orthorhombic Ge2N2O (Cmc21, No. 36), under biaxial strain of +0.5% in the (001) plane
functional: PBE
hole mass (harmonic mean over directions): 1.579 m_e
energy relative to the unstrained cell: 0.424 meV/atom
mean in-plane stress, positive in tension: 0.944 GPa

GaAl2N3 (Cm), -2.4% uniaxial strain along [100]
functional: PBE
hole mass (harmonic mean over directions): 0.630 m_e
energy relative to the unstrained cell: 5.867 meV/atom
uniaxial stress, positive in tension: -7.013 GPa

orthorhombic SrF2 (Pnma, No. 62)
functional: PBE
hole mass (harmonic mean over directions): 2.272 m_e

lonsdaleite (C) (P63/mmc, No. 194)
functional: PBEsol
hole mass (harmonic mean over directions): 0.442 m_e
shear modulus (Hill average): 533.4 GPa
Young's modulus (Hill average): 1147 GPa
elastic constant C11: 1217 GPa
elastic constant C12: 106.8 GPa
lab value: C (diamond, Fd-3m): hole mass 1.1 m_e (300 K), shear modulus 535 GPa, Young's modulus 1141 GPa (indenter tip)

cubic LiTlCl3 (Fm-3m, No. 225)
functional: rSCAN
hole mass (harmonic mean over directions): 0.598 m_e

monoclinic HgZnGa4S8 (C2, No. 5), at 1.5 GPa
functional: revPBE
hole mass (harmonic mean over directions): 0.472 m_e

rhombohedral ordered Mg0.4Cd0.6Te (R3m, No. 160), uniaxially strained by +2% along [0001], zero transverse strain
functional: PBEsol
hole mass (harmonic mean over directions): 0.242 m_e
energy relative to the unstrained cell: 2.362 meV/atom
uniaxial stress, positive in tension: 1.227 GPa

rhombohedral Li2NbBiO6 (R3, No. 146)
functional: PBE
hole mass (harmonic mean over directions): 2.219 m_e

BaSrZr2O6 (P4/mmm), at 2 GPa
functional: PBE
remark: doubtful
hole mass (harmonic mean over directions): 1.250 m_e

rhombohedral ordered Ge2.5Si0.5N4 (R-3m, No. 166)
functional: r²SCAN
hole mass (harmonic mean over directions): 0.771 m_e

trigonal ordered Sn0.2Si0.8C (P3m1, No. 156), under biaxial strain of +1.5% in the (0001) plane
functional: PBEsol
hole mass (harmonic mean over directions): 0.605 m_e
energy relative to the unstrained cell: 7.597 meV/atom
mean in-plane stress, positive in tension: 7.112 GPa

WMoSeSTe2 (P3m1), -0.8% uniaxial strain along [11-20]
functional: LDA
hole mass (harmonic mean over directions): 1.140 m_e